DFT results

Ba5Ga2Bi5 (C2/m), (110) surface, 9.0 Å film; DFT-r2SCAN; density of states within about 0.2 eV of the Fermi level 0.320 states/eV per atom
Y5N (R-3m); r2SCAN+SOC; density of states within about 0.2 eV of the Fermi level 1.000 states/eV per atom
Ca6Pt5Ag, slab cut parallel to the (010) plane, slab thickness ca. 7 Å, Miller indices {110} in the underlying cubic lattice, Mg substitution at the outermost Ca positions; DFT-r2SCAN (remark: doubtful); density of states within about 0.2 eV of the Fermi level 0.339 states/eV per atom
CaLa5 (P4/mmm); DFT-r2SCAN; density of states within about 0.2 eV of the Fermi level 1.482 states/eV per atom
NiFe, (110) film, about 9 Å thick ({100} on the underlying cubic axes), with Co for the outermost Fe; DFT-PBEsol; density of states within about 0.2 eV of the Fermi level 1.014 states/eV per atom; spin polarisation near the Fermi level -74.00 %; largest spin moment on one atom 2.618 μB
Ti3AgTe6 (R-3), (10-10) surface, film thickness 7.6 Å; DFT-HSE06; density of states within about 0.2 eV of the Fermi level 0.401 states/eV per atom
ScPd2In2 (P-3m1), (0001) surface, 16.4 Å film; DFT-r2SCAN; density of states within about 0.2 eV of the Fermi level 0.390 states/eV per atom
MgZrPdAg (F-43m), (110) surface, film thickness 13.9 Å; DFT-PBEsol; density of states within about 0.2 eV of the Fermi level 0.652 states/eV per atom
Sc4TiIn5 (P4/mmm), (101) surface, 9.3 Å film; r2SCAN+rVV10 (remark: doubtful); density of states within about 0.2 eV of the Fermi level 0.616 states/eV per atom; spin polarisation near the Fermi level 2.03 %; largest spin moment on one atom 0.753 μB
TiNi2Al5 (I4/mmm), (100) surface, film thickness 5.9 Å; SG4; density of states within about 0.2 eV of the Fermi level 0.489 states/eV per atom
AgAl, slab cut parallel to the (100) plane, slab thickness ca. 9 Å, Miller indices {110} in the underlying cubic lattice, Ga substitution at the outermost Al positions; DFT-r2SCAN (remark: doubtful); density of states within about 0.2 eV of the Fermi level 0.346 states/eV per atom
Nb4VIr5 (P4/mmm), (110) surface, 8.0 Å film; HISS; density of states within about 0.2 eV of the Fermi level 0.751 states/eV per atom